{"formula": "Mo2C", "sg": "Pbcn", "case": "H migration by the interstitial mechanism, no tunneling, in the fastest direction, along [001], under 1 bar of H2, as if the solution stayed dilute and no compound formed", "xc": "r2SCAN + harmonic transition-state theory", "remark": "not checked against measurements", "common logarithm of the permeability coefficient in atoms per metre per second at 100 °C": 8.5, "common logarithm of the permeability coefficient in atoms per metre per second at 400 °C": 13.2, "common logarithm of the permeability coefficient in atoms per metre per second at 800 °C": 15.4}
{"formula": "non-crystalline Ta3N5", "case": "reaction Ta-N + H2O → Ta-OH + H-N of one molecule with one Ta-N bond, in the pristine host without the molecule, for one 2.17 Å bond chosen as representative, with 7 N around the target Ta and 3 Ta around the leaving N, at 98° and 100° to the bond", "xc": "r2SCAN+rVV10", "remark": "a learned potential made the glass", "net Bader charge of the tantalum atom under attack [e]": 2.57, "leaving N Bader charge [e]": -1.44}
{"formula": "Si3N4/Al0.25Ga0.75N stack with interfaces on the polar Al0.25Ga0.75N faces", "case": "N atom (bonded to 2 Al at 1.88 to 1.90 Å and 2 Ga at 1.97 Å; 1.3 Å into the Al0.25Ga0.75N from the interface at the metal face (0001) of Al0.25Ga0.75N) in a stack", "xc": "HSE06 ΔSCF", "remark": "atoms' shifts narrowly missed their lab check; one small model of the interface", "N 1s core-level shift with respect to the mean binding energy in the Al0.25Ga0.75N interior [eV]": -0.18}
{"formula": "(2×1)-reconstructed Si0.5Ge0.5(100) surface with each dimer atom terminated by one chlorine atom", "case": "etch step (*Ge)2(*GeCl)SiCl + HCl(g) → (*Ge)(*GeCl)SiCl2 + *GeH (HCl breaking the Si-Ge back bond), fourfold-coordinated Si, initially 2.04 Å from Cl and 2.38/2.39/2.46 Å from its Ge neighbors, 2.38 Å bond dissociates, 1.22 nm² simulation cell", "xc": "transition-state theory on rev-vdW-DF2//r2SCAN+rVV10", "remark": "r2SCAN+rVV10 missed its lab check on barriers; one random arrangement of the alloy", "log10(r/s⁻¹) for barrier crossing per vacant site from the gas at 1 Torr and 25 °C": -19.9, "log10(r/s⁻¹) for barrier crossing per vacant site from the gas at 1 Torr and 250 °C": -10.2, "log10(r/s⁻¹) for barrier crossing per vacant site from the gas at 1 Torr and 600 °C": -4.9, "base-10 logarithm of the first-order rate constant in s⁻¹ for reaction of the adsorbed reactant at 25 °C": -13.5, "base-10 logarithm of the first-order rate constant in s⁻¹ for reaction of the adsorbed reactant at 250 °C": -3.0}
{"formula": "Rh self-diffusion along the coincidence interface of Rh(111) with N-terminated TiN(111)", "case": "matched at 16:13 surface cells, rotated by 13.9°, TiN strained by -0.4% and -0.4%", "xc": "PBEsol", "remark": "the same calculation in r2SCAN missed its lab check; an idealized interface", "diffusion activation energy along [-101], including any defect formation [eV]": 2.41, "diffusion activation energy along [1-21], including any defect formation [eV]": 2.41, "activation energy in the easiest direction minus the bulk value [eV]": -1.66}
{"formula": "3C-silicon carbide", "sg": "No. 216", "case": "Fe-on-C substitution (Fe_C), charge state +2, 2 unpaired electrons, off-site Fe resembling a vacancy-interstitial pair, free-carrier scattering neglected, defect concentration 1 × 10²⁰ cm⁻³", "xc": "r2SCAN + T-matrix and Boltzmann transport", "remark": "this method missed its lab check on dopants that give free carriers; the defect's scattering is probably a little low; leaves out scattering by the defect's spin or reorientation; may not be converged in the phonon mesh", "lattice contribution to thermal conductivity at 300 K including boundary scattering with Lb = 20 nm [W/(m·K)]": 26.9, "lattice contribution to thermal conductivity at 300 K including boundary scattering with Lb = 100 nm [W/(m·K)]": 52.5, "lattice contribution to thermal conductivity at 300 K including boundary scattering with Lb = 1000 nm [W/(m·K)]": 81.0}
{"formula": "Ruddlesden-Popper Sr2TiO4 with 2 Pb for Sr in 4 formula units", "case": "lowest arrangement found, stress-free, space group P-1, the ideal Ruddlesden-Popper cell's axes a ≤ b, single domain at 0 K and fixed strain", "xc": "r2SCAN+rVV10 with PBEsol's Born charges and ε∞", "remark": "this method missed its lab check", "differential permittivity along a averaged over fields from −1 to +1 MV/cm": 75.5, "induced polarization along the a axis at E = 1 MV/cm [μC cm⁻²]": 6.60, "energy stored per unit volume at 1 MV/cm in the a direction [J/cm³]": 3.21}
{"formula": "amorphous SiO2 with 4.1 OH per nm²", "case": "reaction O-H* + Ru(EtCp)2 → O-Ru(EtCp)* + EtCpH (Ru(EtCp)2 = bis(ethylcyclopentadienyl)ruthenium) at a full inhibitor layer of bis(dimethylamino)dimethylsilane (bound by SiMe2(NMe2)2 + H* → SiC4H12N* + C2H7N; 2.1 per nm²), less one molecule per cell,, 1.45 nm² cell, gas at 10 Pa", "xc": "transition-state theory on r2SCAN+rVV10", "remark": "not checked against measurements; one patch of a glass that a learned potential made; the reference layer relaxed to a lower form; the slab has a lower form; with estimated vibrations", "common logarithm of the net per-site reaction rate in s⁻¹ at 150 °C, competition from other reactions ignored": -23.7, "common logarithm of the net per-site reaction rate in s⁻¹ at 250 °C, competition from other reactions ignored": -19.1, "common logarithm of the net per-site reaction rate in s⁻¹ at 350 °C, competition from other reactions ignored": -15.8}